clean TiN(100), reaction C4H10N* → C4H9N + H* at a full inhibitor layer of butylamine (bound by BuNH2 → C4H10N* + ½ H2; 5.6 per nm²), 1.78 nm² periodic slab model
functional: optB88-vdW//r2SCAN+rVV10
remark: r2SCAN+rVV10 missed its lab check on layers' densities and losses
activation energy E<sub>a</sub>: 1.11 eV
ΔE<sub>rxn</sub> to the adsorbed products: 1.07 eV
reaction energy with products at infinite separation: 2.46 eV
desorption energy of the gaseous by-product: 1.40 eV

chlorinated monoclinic HfO2(-111), with 2.3 terminal Cl and 6.9 bridging Cl per nm², reaction Cl* + MoF6 → F* + MoF5Cl, 1.31 nm² cell
functional: rev-vdW-DF2//r2SCAN+rVV10
remark: r2SCAN+rVV10 missed its lab check on barriers; includes the strain of a crowded layer; the saddle covers only part of the step
activation energy E<sub>a</sub> referenced to the adsorbed state: 0.94 eV
apparent barrier (transition state vs. separated reactants): 0.69 eV